DFT results

siloxane-terminated α-quartz SiO2(0001), band of the rock of CH3 bonded to Si (the highest in wavenumber of 3 such; 3 modes per cell) at the reacting site after the step SiMe3(NMe2) → SiMe3* + NMe2*, lateral cell size 1.4 nm² by r2SCAN+rVV10 (remark: not checked against measurements; the product may have lower forms) => IR intensity per cell with the field normal to the surface 72 km/mol
β-Si3N4(0001) with NH2 and NH coverages of 6.0 and 6.0 nm⁻², band of the antisymmetric N-H stretch of weakly hydrogen-bonded NH2 bonded to Si (one mode per cell) at the reacting site after the step N-H* + N-Hf(NH2)3* → (N)2Hf(NH2)2* + NH3 (earlier: HfCl4 binds at N-H and loses Cl as HCl, then NH3 replaces the grafted group's Cl with NH2, releasing HCl (three times)), lateral cell size 1.5 nm² by r2SCAN+rVV10 (remark: not checked against measurements; the product may have lower forms) => IR intensity per cell with the field normal to the surface 2.4 km/mol
amorphous InGaZnO4 surface model (OH coverage = 6.9 nm⁻²), band of the bend of OH bonded to In and Zr (the 3rd highest in wavenumber of 3 such; one mode per cell) at the reacting site after the step O-ZrCl3* + H2O → O-ZrCl2(OH)* + HCl (earlier: ZrCl4 binds at O-H and loses Cl as HCl), lateral cell size 1.2 nm² by r2SCAN+rVV10 (remark: not checked against measurements; one small patch, and a learned potential made the glass; other bonds also changed, which the equation doesn't show; the product may have lower forms) => IR intensity per cell with the field normal to the surface 8.7 km/mol
Si(100)-(2×1), with one H on each dimer atom, band of the bend of SiH bonded to three Si (2 modes per cell) at the reacting site before the step Si-H* + Si(nPr)(OMe)3 → Si-Si(nPr)(OMe)2* + MeOH, 1.2 nm² cell by r2SCAN+rVV10 (remark: not checked against measurements) => IR intensity per cell with the field normal to the surface 0.2 km/mol